Calculations on Rb₂MnI₆ in Fm3̄m, cubic with WC yield a volume per atom of 36.2 Å³ per atom.
With revTPSS, we obtain for a neutral Mg-on-Sn antisite defect in MgGa₂SnN₄ in Pm, monoclinic (32 atoms per supercell) (remark: doubtful: the moment doesn't fit the electron count, so bands are partly filled on this k-mesh) a cell spin magnetic moment of 1.861 Bohr magnetons and a maximum site-projected spin moment of 0.509 Bohr magnetons.
Calculations on Cd substituting for Si in Cu2ZnSiS4 in Pmn21 (1 in 4) with GGA-PBEsol yield a ΔE_sub of 1.82 eV.
Calculations on the (010) surface of Mo6Ag in Fmmm (10.9 Å film) with GGA-PBEsol yield an E_surf of 2.70 J/m2.
With r2SCAN+rVV10, we obtain for a neutral La-on-Sr antisite (site 2 of 2) in NaSr2LaS4 in P2/m (32-atom cell, from the pure elements) a defect formation energy of -0.07 eV.
With HSE, we obtain for Ti₂Ru in Cmcm, orthorhombic (remark: doubtful: it includes the strain energy of another functional's geometry) an E_form of -0.67 eV/atom.
Calculations on Au substituting for Ta (site 1 of 2) in 4Hb-TaSe2 in P63/mmc (25% Au) with r2SCAN+D3(BJ) yield a near-Fermi-level density of states (DOS, window half-width ≈ 0.4 eV) of 0.618 states/eV per atom.
Calculations on the (010) face of Hf₂CoAu in P2₁/m, monoclinic (t_film = 4.2 Å) with r²SCAN yield a calculated band gap of 0.00 eV.
Calculations on a neutral Y-on-Ga antisite defect in YRuGa in P6̄m2, hexagonal (36 atoms per supercell) with HSE yield a near-Fermi-level density of states (DOS, window half-width ≈ 0.4 eV) of 0.496 states/eV per atom.
With GGA-PBEsol, we obtain for the neutral O vacancy in Hf₄O in Pm3̄m, cubic (40 atoms per supercell) a near-Fermi-level density of states (DOS, window half-width ≈ 0.4 eV) of 0.809 states/eV per atom.
With r2SCAN+D4, we obtain for Rb₂TeO₂F₄ in I4/m, tetragonal an E_form of -2.25 eV/atom.
With rev-vdW-DF2, we obtain for the (101̄0) face of hexagonal cobaltous sulfide (t_film = 5.7 Å) a near-Fermi-level density of states (DOS, window half-width ≈ 0.2 eV) of 1.081 states/eV per atom.
Calculations on a neutral Ta vacancy in NaBa3Ta2O9 in P-3m1 (45-atom cell) with r²SCAN yield an average outward breathing displacement of the defect's nearest neighbours of -0.223 angstrom and a maximum change in position of a host atom of 0.759 angstrom.
Calculations on NbRu₂Fe in P4/mmm, tetragonal with r2SCAN+rVV10 yield a near-Fermi-level density of states (DOS, window half-width ≈ 0.4 eV) of 0.561 states/eV per atom, a spin polarization near EF of -26.08 % and a maximum site-projected spin moment of 3.444 Bohr magnetons.
With HISS, we obtain for the (010) surface of Mg2Zn2Se3Te in Cm (10.4 Å film) a calculated smallest direct gap of 3.466 eV.
With r²SCAN, we obtain for a Pb atom occupying a Ge lattice site (8-fold site) in Ca₅Ge₃ in I4/mcm, tetragonal (1 in every 12 substituted) a near-Fermi-level density of states (DOS, window half-width ≈ 0.4 eV) of 0.453 states/eV per atom.
Calculations on the (11-20) surface of Y4C2Te in R-3m (9.2 Å film) with r2SCAN+SOC (remark: doubtful: it includes the strain energy of another functional's geometry) yield an E_surf of 1.11 J/m2.
With r²SCAN, we obtain for Pt₁₄BiSi₂₀ in Pm, monoclinic (intermediate pair) (remark: doubtful: the cells may differ in a second way, such as a distortion that only some of them made, so their differences needn't come from the stated change) a binding energy Eb of the defect pair (negative for attraction) of -0.083 eV.
Calculations on a Bi atom occupying a Sn lattice site (site 2 of 2) in Zr₂Sn₃S₁₀ in P3̄m1, trigonal (1 in every 9 substituted) with LDA (remark: doubtful: it includes the strain energy of another functional's geometry) yield a ΔE_sub of 1.38 eV.
Calculations on the (001) face of MgNiO₃ in Pnma, orthorhombic (t_film = 9.7 Å) with LDA (remark: doubtful: it includes the strain energy of another functional's geometry) yield an E_surf of 1.78 J/m2.
With HSE, we obtain for Ba2Ag2AsSb in P-6m2 a calculated smallest direct gap of 0.401 eV and a hole effective mass mh* harmonically averaged over directions of 0.099 mₑ.
Calculations on a Cr atom occupying a Ni lattice site in LaNiO₃ in R3̄c, rhombohedral (1 in every 8 substituted) with r²SCAN yield a unit-cell parameter a of 5.478 angstrom, a cell parameter along the c axis of 13.11 angstrom, an average distance from the dopant site to its 6 nearest neighbors of 1.918 angstrom and a relative change in volume per atom of 2.122 %.
With GGA-PBEsol, we obtain for Pb substituting for Ti (site 2 of 4) in Ti4Cr3N7 in I4mm (25% Pb) (remark: not the ground state) a near-Fermi-level density of states (DOS, window half-width ≈ 0.4 eV) of 0.519 states/eV per atom, a spin polarization near EF of 37.51 %, a cell spin magnetic moment of 6.844 Bohr magnetons and a maximum site-projected spin moment of 2.074 Bohr magnetons.
Calculations on Cd₅PbS₆ in C2/m, monoclinic with r²SCAN yield a bulk modulus B of 76 GPa.
Calculations on the (100) face of Mg₂V₃O₈ in C2/m, monoclinic (t_film = 9.8 Å) with HISS yield a calculated band gap of 3.29 eV.
Calculations on the (112̄0) face of NaHgF₃ in R3c, rhombohedral (t_film = 8.8 Å) with GGA-PBEsol yield an IP of 7.16 eV.
With r²SCAN, we obtain for Ag₅ZnIn in P4/mmm, tetragonal a unit-cell parameter a of 4.268 angstrom and a cell parameter along the c axis of 7.080 angstrom.
Calculations on the (100) surface of Ta3Mo5 in I4/mmm (6.7 Å film) with HSE yield an electron work function of 4.73 eV.
Calculations on CsKSSe in P3m1 with TASK yield an electron effective mass of 0.58 mₑ.
Calculations on MnGeCl₄ in C2/m, monoclinic with HSE (remark: doubtful: it includes the strain energy of another functional's geometry) yield an E_form of -1.17 eV/atom.
Calculations on an As atom occupying a S lattice site (3-fold site) in U₂FeS₅ in C2/c, monoclinic (1 in every 20 substituted) with PET-OMat-S (machine-learned potential) yield a ΔE_sub of 1.45 eV.
Calculations on the (112̄0) face of Ca₂LuSbO₆ in R3̄, rhombohedral (t_film = 8.6 Å) with GGA-PBEsol yield a calculated smallest direct gap of 2.159 eV.